First-principles data

| Formula | Space group | System | Theory | Volume [A^3/atom] |
|---|---|---|---|---|
| ordered MoS<sub>0.25</sub>Se<sub>1.75</sub> | No. 8 | +0.8% uniaxial strain along [010] | PET-OMat-S+D3(BJ) (machine-learned potential) | 19.6 |
| WSe<sub>3</sub> | No. 221 | - | r²SCAN | 29.6 |